Calculated properties

DFT (PBE) gives a neutral Al interstitial in AlGa$_{3}$P$_{4}$ [Amm2, no. 38] (32 atoms per supercell, pure elements as reference) a defect formation enthalpy ΔH$_{f}$ of 3.11 eV.

MACE-MPA-0 (machine-learned potential) predicts that neutral antisite Sn on the Si sublattice (site 2 of 2) in SnSi$_{2}$Ge$_{3}$ [P3m1, no. 156] (24 atoms per supercell, pure elements as reference) has a defect formation enthalpy ΔH$_{f}$ of 0.12 eV.

PET-OMat-S (machine-learned potential) predicts that neutral antisite Mo on the W sublattice in WMoSi$_{4}$ [Cmmm, no. 65] (36 atoms per supercell, pure elements as reference) has a defect formation enthalpy ΔH$_{f}$ of -0.45 eV.

rev-vdW-DF2 gives a neutral Se vacancy in SnPtS2Se2 [P2/m] (24-atom cell, from the pure elements) a defect formation enthalpy ΔH$_{f}$ of 1.89 eV.